{"compound": "Ca1 Ir2 Sn2", "space_group": "P4/nmm, no. 129", "method": "optB86b-vdW", "density of states N(E) averaged over approximately EF ± 0.4 eV [states/eV per atom]": 0.477}
{"compound": "Cu1 Hf1 In1 S2 Se1", "space_group": "P2_1/m, no. 11", "method": "r2SCAN", "remark": "doubtful", "conduction-band effective mass [m_e]": 0.79}
{"compound": "S4 Se1 Sr5", "space_group": "C2/m, no. 12", "method": "MACE-MPA-0 (machine-learned potential)", "bulk modulus [GPa]": 46}
{"compound": "B6 Hf1 V2", "space_group": "P6/mmm, no. 191", "method": "SevenNet-l3i5 (machine-learned potential)", "minimum optical phonon frequency ω_min at the Γ point (imaginary modes negative) [cm⁻¹]": 173.2}
{"compound": "SrCa2Ir", "space_group": "Cmcm", "system": "neutral Ca-on-Sr antisite, 24-atom cell, from the pure elements", "method": "r2SCAN", "formation energy E_f [eV]": -0.10}
{"compound": "Mg2 Se1 Te1", "space_group": "I-42d, no. 122", "system": "(110) face, thickness t = 4.4 Å", "method": "HSE06", "E_vac − E_CBM [eV]": 2.89}
{"compound": "gamma-gallium(II) selenide", "space_group": "R3m, no. 160", "system": "Ta on the Se site (Ta_Se) (site 1 of 2), doped with 12.5% tantalum", "method": "rev-vdW-DF2", "theoretical HOMO-LUMO gap [eV]": 0.000}
{"compound": "AgSbS2 (silver antimony sulfide)", "space_group": "Pnma, no. 62", "system": "Pb on the Sb site (Pb_Sb), site fraction 1/8", "method": "r2SCAN", "substitutional energy [eV]": 0.02}
{"compound": "Au1 Nb3", "space_group": "P4/mmm, no. 123", "system": "Cd on the Au site (Cd_Au), site fraction 1/8", "method": "HSEsol", "density of states N(E) averaged over approximately EF ± 0.4 eV [states/eV per atom]": 0.730}
{"compound": "TiO", "space_group": "P-62m", "system": "Lu substituting for Ti (3-fold site), 1 in 18", "method": "PET-OMAD-S (machine-learned potential)", "substitutional energy [eV]": 0.95}
{"compound": "AuPO4 (gold(III) phosphate)", "space_group": "C2/c, no. 15", "system": "Pt on the Au site (Pt_Au), site fraction 1/6", "method": "HSE06", "unit-cell edge length a [Å]": 7.694, "lattice constant b [Å]": 6.001, "unit-cell edge length c [Å]": 7.740, "average bond length at the dopant site (4 nearest neighbors) [Å]": 1.950, "change in cell volume per atom [%]": 0.273}
{"compound": "Ba1 O4 Sn2 Sr1", "space_group": "Pmm2, no. 25", "method": "PBEsol", "mean atomic volume [Å^3/atom]": 21.9}
{"compound": "ScZr9In2", "space_group": "P4/mmm", "method": "HSEsol", "density of states N(E) averaged over approximately EF ± 0.4 eV [states/eV per atom]": 0.839}
{"compound": "4Hb-tantalum diselenide", "system": "Cu on the Ta site (Cu_Ta) (site 2 of 2), site fraction 1/12", "method": "optB88-vdW", "remark": "doubtful: it includes the strain energy of another functional's geometry", "substitutional energy [eV]": 3.24}
{"compound": "Ba2SrZn2Ga2", "space_group": "R-3m", "system": "(11-20) surface, 11.2 Å film", "method": "HSE06", "workfunction [eV]": 2.71}
{"compound": "As1 S1 Sc1", "space_group": "P4/nmm, no. 129", "method": "r2SCAN", "unit-cell edge length a [Å]": 3.666, "unit-cell edge length c [Å]": 8.081, "ρ [g/cc]": 4.645, "average nearest-neighbor distance ⟨dNN⟩ [Å]": 2.651, "minimum nearest-neighbour distance [Å]": 2.593}